The reaction [C7H5O2]* + MoO2Cl2 → Cl* + [C7H5O2]MoO2Cl at a full inhibitor layer of benzoic acid (bound by PhCOOH + NH2* → C7H5O2* + NH3; 4.3 per nm²), less one molecule per cell, on amorphous Si₃N₄ surface with 4.3 NH₂ nm⁻² and 4.3 NH nm⁻² (1.16 nm² slab cell, gas phase at 10 Pa) was studied in transition-state theory on rev-vdW-DF2//r²SCAN+rVV10 (remark: not checked against measurements; an unconfirmed saddle; its edge-sharing tetrahedra may be unusually reactive; one patch of a glass that a learned potential made; the slab has a lower form; with estimated vibrations), where its log10 of the rate constant of the reaction from the adsorbed state in s⁻¹ (400 °C) equals -2.2.
Within transition-state theory on optB88-vdW//r²SCAN+rVV10, MoF6 adsorbed on a full inhibitor layer of trimethoxy(propyl)silane (bound by Si(nPr)(OMe)3 → SiC5H13O2* + CH2O* + ½ H2; 2.0 per nm²), less one molecule per cell, on bare molybdenum(110) (1.54 nm² supercell) (remark: not checked against measurements; the reference layer relaxed to a lower form; with estimated vibrations) is found to have a Arrhenius activation energy of molecular desorption (400 °C) of 4.43 eV, a log10 of the rate constant of molecular desorption in s⁻¹ (250 °C) of -26.5, a log10 of the rate constant of molecular desorption in s⁻¹ (400 °C) of -17.0 and a log10 of the rate constant of molecular desorption in s⁻¹ (550 °C) of -10.9.
Within transition-state theory on optB88-vdW//r²SCAN+rVV10, the reaction Si-H* + Mo(NtBu)2(NMe2)2 → Si-Mo(NtBu)2(NMe2)* + HNMe2 (Mo(NtBu)2(NMe2)2 = bis(tert-butylimido)bis(dimethylamido)molybdenum) on H-passivated Si(100)-2×1 with each dimer atom bonded to one H (2.36 nm² slab cell, gas phase at 10 Pa) (remark: r2SCAN+rVV10 missed its lab check on sticking probabilities; a higher saddle may lie on the way) is found to have a Arrhenius activation energy of the reaction from the adsorbed state (250 °C) of 0.59 eV, a log10 of the rate constant of the reaction from the adsorbed state in s⁻¹ (250 °C) of 7.6 and a log10 of the reaction probability per collision (250 °C) of -4.3.
The reaction F* + Hf(NEtMe)4 → NEtMe* + HfF(NEtMe)3 (Hf(NEtMe)4 = tetrakis(ethylmethylamido)hafnium) on a-HfO₂ with 6.7 F/nm² (1.19 nm² slab cell, gas phase at 10 Pa) was studied in transition-state theory on r²SCAN+rVV10 (remark: this method missed its lab check on sticking probabilities; a higher saddle may lie on the way; crowded by its periodic images; one patch of a glass that a learned potential made; the slab has a lower form), where its Arrhenius activation energy of the reaction from the adsorbed state (250 °C) equals 0.57 eV, its log10 of the prefactor of the reaction from the adsorbed state in s⁻¹ (250 °C) equals 11.2, its log10 of the rate constant of the reaction from the adsorbed state in s⁻¹ (250 °C) equals 5.8, its log10 of the reverse rate constant in s⁻¹ (250 °C) equals 8.9 and its log10 of the forward rate per site in s⁻¹, ignoring the reverse reaction (250 °C) equals 4.0.
The reaction O-H* + SiHCl3 → O-SiHCl2* + HCl on a-SiO₂ slab with 4.1 surface OH per nm² (1.45 nm² slab cell, gas phase at 10 Pa) was studied in transition-state theory on r²SCAN+rVV10 (remark: this method missed its lab check on sticking probabilities; a lower path may exist; one patch of a glass that a learned potential made; the adsorbed and transition states count from slightly different forms of the surface; the reference surface relaxed to a lower form; the slab has a lower form), where its log10 of the net rate per site in s⁻¹, ignoring competing reactions (150 °C) equals -4.1.
The reaction [C4H10O3Si]H* + Hf(NMe2)4 → [C4H10O3Si]Hf(NMe2)3* + HNMe2 (Hf(NMe2)4 = tetrakis(dimethylamido)hafnium) at a full inhibitor layer of butyltrihydroxysilane (bound by Si(nBu)(OH)3 → SiC4H11O3* + ½ H2; 5.4 per nm²), less one molecule per cell, on bare tungsten(110) (1.48 nm² slab cell, gas phase at 10 Pa) was studied in transition-state theory on optB88-vdW//r²SCAN+rVV10 (remark: not checked against measurements; the reference layer relaxed to a lower form; with estimated vibrations), where its log10 of the net rate per site in s⁻¹, ignoring competing reactions (150 °C) equals -12.3, its log10 of the net rate per site in s⁻¹, ignoring competing reactions (250 °C) equals -11.3 and its log10 of the net rate per site in s⁻¹, ignoring competing reactions (350 °C) equals -10.5.
Within transition-state theory on optB88-vdW//r²SCAN+rVV10, the reaction SiH(NMe2)3 → Si(NMe2)3* + H* (SiH(NMe2)3 = tris(dimethylamino)silane) at a full inhibitor layer of butanethiol (bound by BuSH → C4H9S* + ½ H2; 6.1 per nm²) on bare copper(111) (1.48 nm² slab cell, gas phase at 10 Pa) (remark: not checked against measurements; a structure isn't fully relaxed; a surface atom is drawn up, over an unknown barrier; from a constrained structure, not a true saddle; its electronic state is in doubt; the final products' energy is unknown; with estimated vibrations) is found to have a log10 of the net rate per site in s⁻¹, ignoring competing reactions (150 °C) of -38.7, a log10 of the net rate per site in s⁻¹, ignoring competing reactions (250 °C) of -31.8 and a log10 of the net rate per site in s⁻¹, ignoring competing reactions (350 °C) of -27.0.
Within transition-state theory on optB88-vdW//r²SCAN+rVV10, bis(cyclopentadienyl)dimethylhafnium adsorbed on a full inhibitor layer of 3-hexyne (bound by hexyne → C6H9* + ½ H2; 3.2 per nm²) on bare ruthenium(0001) (1.57 nm² supercell) (remark: not checked against measurements; with estimated vibrations) is found to have a Arrhenius activation energy of molecular desorption (250 °C) of 0.70 eV, a log10 of the rate constant of molecular desorption in s⁻¹ (150 °C) of 9.4, a log10 of the rate constant of molecular desorption in s⁻¹ (250 °C) of 11.0 and a log10 of the rate constant of molecular desorption in s⁻¹ (350 °C) of 12.1.
The reaction [C2H5S]* + Ru(EtCp)2 → EtCp* + [C2H5S]Ru(EtCp) (Ru(EtCp)2 = bis(ethylcyclopentadienyl)ruthenium) at a full inhibitor layer of ethanethiol (bound by EtSH → C2H5S* + ½ H2; 5.0 per nm²), less one molecule per cell, on bare TiN(100) (1.78 nm² cell, gas at 10 Pa) was studied in transition-state theory on r²SCAN+rVV10 (remark: not checked against measurements; from a constrained structure, not a true saddle; with estimated vibrations), where its log10 of the net rate per site in s⁻¹, ignoring competing reactions (150 °C) equals -28.7, its log10 of the net rate per site in s⁻¹, ignoring competing reactions (250 °C) equals -22.6 and its log10 of the net rate per site in s⁻¹, ignoring competing reactions (350 °C) equals -18.4.
The initial uptake of tetrakis(tert-butoxo)hafnium with no inhibitor on uncovered Cu(111) versus uncovered amorphous HfO₂ (p_precursor = 10 Pa) was studied in transition-state theory on r²SCAN+rVV10 (no better than guessing on published processes) (remark: this method missed its lab check on sticking probabilities; first steps on ideal surfaces, not a film's selectivity; one patch of a glass that a learned potential made; the limits are for a further step that takes 1 s or no time; this approach missed its lab check on selectivity; uptake on bare HfO2 may be too high), where its lower limit of log10 of the uptake rate on Cu(111) over that on bare HfO2 (350 °C) equals -3.9 and its upper limit of log10 of the uptake rate on Cu(111) over that on bare HfO2 (350 °C) equals -0.2.
The reaction Mo(PhEt)(PhEt·H)* + H2 → MoH(PhEt)* + PhEt·H2 on amorphous Al2O3 with 7.2 OH per nm², carrying the product of O-H* + Mo(PhEt)2 → O-Mo(PhEt)(PhEt·H)* (2.22 nm² cell, gas at 10 Pa) was studied in transition-state theory on r²SCAN+rVV10 (remark: not checked against measurements; a lower path may exist; a spin crossing wasn't calculated; a structure isn't fully relaxed; an unconfirmed saddle; its electronic state is in doubt; one patch of a glass that a learned potential made; the saddle may be that of another motion; the slab has a lower form; with estimated vibrations), where its log10 of the net rate per site in s⁻¹, ignoring competing reactions (150 °C) equals -13.6, its log10 of the net rate per site in s⁻¹, ignoring competing reactions (250 °C) equals -9.4, its log10 of the net rate per site in s⁻¹, ignoring competing reactions (350 °C) equals -6.7 and its log10 of the net rate per site in s⁻¹, ignoring competing reactions (450 °C) equals -4.9.
The reaction O-H* + HfCl4 → O-HfCl3* + HCl at a full inhibitor layer of pyridine (bound by pyridine → C5H4N* + H*; 2.0 per nm²) on amorphous MoO₃ slab with a surface OH density of 4.1 per nm², modeling the native oxide on molybdenum (1.46 nm² supercell) was studied in HSE06-D3(BJ)//r²SCAN+rVV10 (remark: not checked against measurements; from a constrained structure, not a true saddle; its electronic state is in doubt; one patch of a glass that a learned potential made), where its transition-state energy (relative to the separated reactants) equals -1.01 eV, its activation barrier (from the adsorbed state) equals 1.20 eV and its shift of the transition-state energy by the inhibitor (inhibited less uninhibited surface, each at its best site) equals -0.50 eV.